1. In2CdSe4 (I4/m): PET-OMAD-S (machine-learned potential) lowest optical phonon at the zone centre (negative if imaginary) 35.71 cm⁻¹
2. AlGa4P4Sb (R3m): PET-MAD-S 1.6 (machine-learned potential) lowest optical phonon at the zone centre (negative if imaginary) 44.63 cm⁻¹, mean lattice thermal conductivity at 300 K 26.13 W/(m K), lattice thermal conductivity across the c axis at 300 K 32.98 W/(m K), lattice thermal conductivity along the c axis at 300 K 12.43 W/(m K), mean lattice thermal conductivity at 300 K with a single isotope of each element 27.08 W/(m K)
3. Ga3InP2As2 (P3m1), at 1 gigapascals: HSE06 lowest optical phonon at the zone centre (negative if imaginary) 49.07 cm⁻¹
4. IrTa8 (I4/mmm), in the V8Ir lattice: SevenNet-l3i5 (machine-learned potential) lowest optical phonon at the zone centre (negative if imaginary) 79.49 cm⁻¹
5. Zr2Pt3In2 (R-3m): SevenNet-l3i5 (machine-learned potential) lowest optical phonon at the zone centre (negative if imaginary) 32.78 cm⁻¹
6. CoB2 (P63/mmc), in the RuB2 lattice: HSEsol lowest optical phonon at the zone centre (negative if imaginary) 214.1 cm⁻¹
7. monoclinic BaBiO3 (C2/m): PBEsol lowest optical phonon at the zone centre (negative if imaginary) 49.35 cm⁻¹
8. In4GaP2As3 (Imm2), biaxial ε_∥ = +1%, (001) plane: r²SCAN lowest optical phonon at the zone centre (negative if imaginary) 47.21 cm⁻¹